| crystal | symmetry | system | method | remark | net magnetic moment [μB per atom] |
|---|---|---|---|---|---|
| Ag₂CoBi | Fm3̄m | lattice fixed to that of Ag₂CoSn | DFT-PBEsol | - | 0.33 |
| ordered FeS₀.₂₅Te₀.₇₅ | Pmm2 | -1% equibiaxial strain in (100) | optB88-vdW | - | 0.61 |
| CoNiAl₂ | Pmn2₁ | lattice fixed to that of CoNiSi₂ | BLYP | - | 0.00 |
| CoRu | P6₃/mmc | - | WC | - | 0.65 |
| LaYCo₂O₆ | P3̄m1 | - | DFT-r2SCAN | not the ground state | 0.43 |
| layered perovskite distrontium ruthenate | - | - | revPBE | - | 0.05 |
| BaCuB₂O₅ | C2 | +4.5% equibiaxial strain in (001) | SCAN | - | 0.11 |
| MnFePt₆ | P4/mmm | [110] axis strained by +1.5%, remaining dimensions unchanged | DFT-r2SCAN | - | 1.18 |
| MoFe₂Al | Fm3̄m | - | DFT-PBEsol | not the ground state | 0.20 |
| MnPb | P2₁3 | - | DFT-PBEsol | - | 1.57 |
| CrVSe2Te2 | P-6m2 | -3% biaxial strain in the (0001) plane | rev-vdW-DF2 | - | 0.15 |
| KCr₃O₈ | C2/m | ferromagnetic configuration | rSCAN | - | 0.25 |